First-principles data

At the r2SCAN+U level, monoclinic manganese tin oxide (Mn5SnO8) [C2] shows an electrons per atom (filled shells, O 2p) of 5.1 and a band centre from the valence band top (filled shells, O 2p) of -4.43 eV. According to DFT (r2SCAN), orthorhombic Sr-Au-Sn compound SrAu2Sn [Pnma] has an electrons per atom (filled shells, Au 5d) of 9.7, a band centre from the Fermi level (filled shells, Au 5d) of -4.76 eV, an electrons per atom (filled shells, Sn 5s) of 1.7, a band centre from the Fermi level (filled shells, Sn 5s) of -7.56 eV, an electrons per atom (filled shells, Sn 5p) of 3.3 and a band centre from the Fermi level (filled shells, Sn 5p) of -3.04 eV.